According to DFT-r2SCAN, rhodium interstitial in amorphous Ta3N5 (charge +1, Fermi level at mid-gap, mean over cells' lowest sites) (remark: not checked against measurements; a learned potential made the glass) has a dissolution energy relative to bulk Rh of -0.19 eV and a formation energy with μ_Rh set to the energy of an isolated Rh atom of -5.60 eV. At the DFT-r2SCAN level, a Hf substitutional on Si in Pd2Si (palladium silicide) (P-62m) (the lowest of the inequivalent sites) (remark: not checked against measurements) shows a Hf impurity formation energy, referenced to bulk Hf and bulk Si of 0.28 eV. At the PBEsol on r2SCAN geometries level, an extra Sn atom in amorphous Si4O5N2 (charge +2, Fermi level at mid-gap, mean over cells' lowest sites) (remark: not checked against measurements; a learned potential made the glass) shows a dissolution energy relative to bulk Sn of 2.25 eV and a formation energy with μ_Sn set to the energy of an isolated Sn atom of -1.32 eV. According to PBEsol on r2SCAN geometries, a Rh substitutional on Mo in Mo2C (molybdenum carbide) (Pbcn) (remark: not checked against measurements) has a Rh impurity formation energy, referenced to bulk Rh and bulk Mo of 0.99 eV. At the DD-PBE0 on r2SCAN geometries level, gold interstitial in amorphous Al2O3 (charge -1, Fermi level at mid-gap, mean over cells' lowest sites) (remark: not checked against measurements; a learned potential made the glass) shows a formation energy with μ_Au set to the energy of an isolated Au atom of 0.67 eV. According to r2SCAN on r2SCAN+rVV10 geometries, one CH4 molecule in non-crystalline GeSe2 (at one cell's lowest site, centred 3.27 Å from the nearest atom of the undisturbed glass, closest contact H to Se 2.88 Å) (remark: not checked against measurements; a learned potential made the glass) has a solution energy E_sol (gas-phase reference, negative = bound) of 0.04 eV. According to RPBE on rescaled r2SCAN geometries, F trapped at a vacancy of Si in ZrSi2 (Cmcm) (the lowest of the inequivalent Si sites, F next to 2 Zr and 3 Si, including the vacancy's formation, F taken from HF with release of H2, removed Si referred to the pure element) (remark: not checked against measurements) has a heat of solution without zero-point correction of 1.36 eV and an energy of solution corrected for zero-point vibrations using r2SCAN frequencies of 1.30 eV. According to RPBE on r2SCAN geometries, a Mn substitutional on Si in Mo3Si (molybdenum silicide) (Pm-3n) (rich limits set by the pure elements or spontaneous vacancies, ignoring other compounds) (remark: not checked against measurements) has a solution energy of Mn under Mo-rich conditions, relative to bulk Mn of 0.18 eV and a solution energy of Mn under Si-rich conditions, relative to bulk Mn of 1.40 eV. At the optB86b-vdW on r2SCAN geometries level, an Os substitutional on O in IrO2 (iridium oxide) (P42/mnm) (rich limits set by the pure elements or spontaneous vacancies, ignoring other compounds) (remark: not checked against measurements) shows a solution energy of Os under Ir-rich conditions, relative to bulk Os of 5.85 eV and a solution energy of Os under O-rich conditions, relative to bulk Os of 7.27 eV. At the HSE06 on r2SCAN geometries level, zinc interstitial in amorphous Na2Si2O5 (charge 0, mean over cells' lowest sites) (remark: not checked against measurements; a learned potential made the glass) shows a formation energy with μ_Zn set to the energy of an isolated Zn atom of 0.38 eV. At the PBEsol on rescaled r2SCAN geometries level, B bound to the O vacancy in RuO2 (ruthenium oxide) (P42/mnm) (B next to 4 O, including the vacancy's formation, B taken from B2H6 with release of H2, removed O referred to the pure element) (remark: not checked against measurements; run without spin, though r2SCAN would give the crystal moments) shows a heat of solution without zero-point correction of 2.27 eV and an energy of solution corrected for zero-point vibrations using r2SCAN frequencies of 1.98 eV. At the DFT-r2SCAN level, Cd on C's site in TiC (Fm-3m) (remark: not checked against measurements) shows a Cd impurity formation energy, referenced to bulk Cd and diamond of 5.73 eV. At the RPBE on r2SCAN geometries level, a Sb substitutional on B in TaB2 (tantalum boride) (P6/mmm) (remark: not checked against measurements) shows a Sb impurity formation energy, referenced to bulk Sb and bulk B of 10.20 eV. At the RPBE on r2SCAN geometries level, a Li substitutional on Ru in Ru-Al compound Ru2Al3 (I4/mmm) (rich limits set by the pure elements or spontaneous vacancies, ignoring other compounds) (remark: not checked against measurements) shows a solution energy of Li under Ru-rich conditions, relative to bulk Li of 1.41 eV and a solution energy of Li under Al-rich conditions, relative to bulk Li of -0.27 eV. According to r2SCAN+rVV10, one NO molecule in amorphous SiBCN with 8% H (modelled as Si28B24N54C8H10) (at one cell's lowest site, centred 2.88 Å from the nearest atom of the undisturbed glass, closest contact N to N 2.73 Å) (remark: not checked against measurements; the glass is a bond-switching model; bonds of the glass change; the search can miss sites where the gas takes an electron or reacts; for the intact gas, which may also react with the glass; counted from a lower form of the glass) has a solution energy E_sol (gas-phase reference, negative = bound) of -0.51 eV and a ZPE correction to the solution energy of 0.03 eV. At the RPBE on r2SCAN geometries level, a Mn substitutional on N in Ta4N3 (tantalum nitride) (I4/mmm) (vacancy-ordered rock-salt structure, the lowest of the inequivalent sites) (remark: not checked against measurements) shows a defect formation energy of dissolved Mn, chemical potentials set by bulk Mn and N2 of 5.63 eV. According to DFT-r2SCAN, an Au substitutional on Ta in Ta4N5 (tantalum nitride) (I4/m) (rich limits set by the pure elements or spontaneous vacancies, ignoring other compounds) (remark: not checked against measurements) has a solution energy of Au under Ta-rich conditions, relative to bulk Au of 6.16 eV and a solution energy of Au under N-rich conditions, relative to bulk Au of 4.20 eV. At the optB86b-vdW on r2SCAN geometries level, an Y substitutional on Zr in ZrC (zirconium carbide) (Fm-3m) (remark: not checked against measurements) shows an Y impurity formation energy, referenced to bulk Y and bulk Zr of 1.72 eV. At the DFT-r2SCAN level, a Rh substitutional on vanadium in V2N (vanadium nitride) (P-31m) (remark: not checked against measurements) shows a Rh impurity formation energy, referenced to bulk Rh and bulk V of 2.33 eV. At the optB86b-vdW on r2SCAN geometries level, a Cu substitutional on Al in Sc-Al compound ScAl (Pm-3m) (remark: not checked against measurements) shows a Cu impurity formation energy, referenced to bulk Cu and bulk Al of 0.37 eV. At the PBEsol on r2SCAN geometries level, an interstitial Sb atom in organosilicate glass (SiCOH) with one methyl per three Si atoms (charge +1, Fermi level at mid-gap, mean over cells' lowest sites) (remark: not checked against measurements; the glass is a bond-switching model) shows a dissolution energy relative to bulk Sb of 2.77 eV and a formation energy with μ_Sb set to the energy of an isolated Sb atom of -0.33 eV. According to RPBE on rescaled r2SCAN geometries, the bound vacancy–boron pair in Au (Fm-3m) (B next to 5 Au, including the vacancy's formation, B taken from B2H6 with release of H2) (remark: not checked against measurements) has a heat of solution without zero-point correction of 2.05 eV and an energy of solution corrected for zero-point vibrations using r2SCAN frequencies of 1.71 eV. At the optB86b-vdW on r2SCAN geometries level, interstitial V in TiSi2 (Fddd) (remark: not checked against measurements) shows a dissolution energy of V, referenced to bulk V of 2.51 eV. At the DFT-r2SCAN level, Nb on W's site in W (Pm-3n) (the lowest of the inequivalent sites) (remark: not checked against measurements) shows a dissolution energy of Nb, referenced to bulk Nb of -0.14 eV. At the optB86b-vdW on r2SCAN geometries level, a Sc substitutional on Ta in TaN (tantalum nitride) (P-62m) (the lowest of the inequivalent sites, rich limits set by the pure elements or spontaneous vacancies, ignoring other compounds) (remark: not checked against measurements; may not be converged with the cell's size) shows a solution energy of Sc under Ta-rich conditions, relative to bulk Sc of -1.96 eV and a solution energy of Sc under N-rich conditions, relative to bulk Sc of -4.64 eV. At the optB86b-vdW on r2SCAN geometries level, Mo on Si's site in IrSi (Pnma) (rich limits set by the pure elements or spontaneous vacancies, ignoring other compounds) (remark: not checked against measurements) shows a solution energy of Mo under Ir-rich conditions, relative to bulk Mo of 1.05 eV and a solution energy of Mo under Si-rich conditions, relative to bulk Mo of 2.34 eV. According to RPBE on r2SCAN geometries, a Sc substitutional on Si in Ni2Si (nickel silicide) (Pnma) (rich limits set by the pure elements or spontaneous vacancies, ignoring other compounds) (remark: not checked against measurements) has a solution energy of Sc under Ni-rich conditions, relative to bulk Sc of -0.96 eV and a solution energy of Sc under Si-rich conditions, relative to bulk Sc of 0.58 eV. According to HSE06 on r2SCAN geometries, an extra La atom in amorphous GeO2 (charge +1, Fermi level at mid-gap, mean over cells' lowest sites) (remark: not checked against measurements; a learned potential made the glass) has a formation energy with μ_La set to the energy of an isolated La atom of -10.54 eV. According to DFT-r2SCAN, an extra Y atom in organosilicate glass (SiCOH) with CH2 as a quarter of its bridges (charge 0, mean over cells' lowest sites) (remark: not checked against measurements; the glass is a bond-switching model) has a dissolution energy relative to bulk Y of 0.90 eV and a formation energy with μ_Y set to the energy of an isolated Y atom of -3.21 eV. At the DFT-r2SCAN level, an added gallium atom in densified amorphous SiO2 (charge +3, Fermi level at mid-gap, mean over cells' lowest sites) (remark: not checked against measurements; the glass is a bond-switching model) shows a dissolution energy relative to bulk Ga of 5.63 eV and a formation energy with μ_Ga set to the energy of an isolated Ga atom of 2.79 eV. At the PBEsol on r2SCAN geometries level, interstitial Ge in a-Si:H with 10 at.% H (charge +2, Fermi level at mid-gap, mean over cells' lowest sites) (remark: not checked against measurements; a learned potential made the glass; charge or spin leaves the guest in some cells) shows a dissolution energy relative to bulk Ge of 0.43 eV and a formation energy with μ_Ge set to the energy of an isolated Ge atom of -3.72 eV. At the PBEsol on r2SCAN geometries level, a Ta substitutional on Ti in Ti2CN (I41/amd) (an ordered alloy) (remark: not checked against measurements) shows a Ta impurity formation energy, referenced to bulk Ta and bulk Ti of 0.81 eV.